Within HSE06 ΔSCF on r²SCAN+rVV10 geometries, an O atom (bonded to C and Hf, and to Si of the surface) of intact adsorbed Hf(OMe)4 on amorphous SiO2 with 4.1 OH groups/nm² (coverage = 0.69/nm2) (remark: its lab check passed, but had no case like this; one small patch, and a learned potential made the glass; the surface is metastable, as it has a lower form) is found to have a core-level O 1s binding energy (from the vacuum level of the adsorbate-free surface, calibrated to one measured line) of 538.04 eV and a core-level O 1s binding-energy shift (relative to the substrate's own line) of -0.13 eV.

Within PBEsol ΔSCF on r²SCAN+rVV10 geometries, a surface O atom (bonded to 2 Hf, and to C of the adsorbate; 0.8 Å below the adsorbate-free surface's top heavy atom) beside intact adsorbed CF3COOH on hydroxylated m-HfO2(-111) with terminal and bridging OH coverages of 2.3 and 2.3 nm⁻² (coverage = 0.76/nm2) (remark: its lab check passed, but had no case like this; at best metastable, as a reacted form is lower; a bond of the surface opens) is found to have a core-level O 1s binding energy (from the vacuum level of the adsorbate-free surface, calibrated to one measured line) of 536.85 eV and a core-level O 1s binding-energy shift (relative to the substrate's own line) of 1.51 eV.